DFT results

* LaFeF6 (001) surface (Fm-3m), 4.3 Å thin film: PBEsol+U+SOC EA 4.4 eV
* awaruite (Ni3Fe), Pd at the Fe position, on 1 of 8 sublattice sites: r²SCAN+rVV10 substitution energy E_sub 0.8 eV
* Nb4InGaB2 (P-6m2), neutral Ga-on-In antisite, 32-atom cell, chemical potentials of the pure elements: r²SCAN+D3(BJ)-ATM defect formation energy -0.1 eV
* B1 indium(II) selenide (001) surface, 17.4 Å thin film: HSE computed band gap Eg 0.0 eV [lab value: bulk InSe (rhombohedral, R3m): band gap 1.32 eV (indirect)]
* MgSc3Ir2 (P4/mmm): EV93 near-Fermi-level density of states (DOS, window half-width ≈ 0.4 eV) 0.530 states/eV per atom
* B2PN (Amm2): DFT-LDA ΔE_mix vs. Fmm2 BN and Fmm2 BP 398.6 meV atom⁻¹
* vanadium aluminium carbide, thin film exposing the (11-20) face, ca. 7 Å thick, in the ordered crystal's own setting, outermost Al sites occupied by In: HSE near-Fermi-level density of states (DOS, window half-width ≈ 0.2 eV) 0.339 states/eV per atom
* C14 Laves phase TaCo2, Zr at the Co position (site 1 of 2), on 1 of 24 sublattice sites: PET-OMat-S (machine-learned potential) substitution energy E_sub 0.9 eV
* Mg3NbIr4 (P4/mmm), Sn at the Mg position (site 3 of 3), on 1 of 12 sublattice sites: MS1 near-Fermi-level density of states (DOS, window half-width ≈ 0.4 eV) 0.185 states/eV per atom
* Cu3AlS4 (I-42m), neutral Al-on-Cu antisite (site 1 of 2), supercell of 40 atoms: r²SCAN avg. 1NN radial relaxation around the defect (+ outward, − inward) 0.003 angstrom, maximum host-atom displacement 0.062 angstrom
* MgScCrS4 (Imma), Hf at the Sc position, on 1 of 4 sublattice sites: DFT-LDA (remark: doubtful: it includes the strain energy of another functional's geometry) substitution energy E_sub 1.0 eV
* ZrNb2Ti3Ge2Si (Amm2): GGA-PBEsol volume per atom 16 Å3/atom
* Pb7SSe5Te (Cm), neutral Se-site vacancy (site 2 of 5), 42-atom cell, chemical potentials of the pure elements: PET-OMat-S (machine-learned potential) defect formation energy 2.0 eV
* LaTaSi3 (P63/mmc), (11-20) surface, 6.2 Å film: r²SCAN+SOC (remark: doubtful: it includes the strain energy of another functional's geometry) surface formation energy 1.7 J/m²
* US2O9 (P-1), neutral O-site vacancy (site 4 of 9), 24-atom cell, chemical potentials of the pure elements: SCAN+rVV10 (remark: doubtful: it includes the strain energy of another functional's geometry) defect formation energy 2.6 eV
* MgCd2SeTe2 (C2), neutral Mg-site vacancy, supercell of 24 atoms: DFT-LDA computed largest eigenvalue gap in the neighborhood of the Fermi level 0.476 eV, computed ε(lowest unoccupied) − ε(highest occupied) 0.000 eV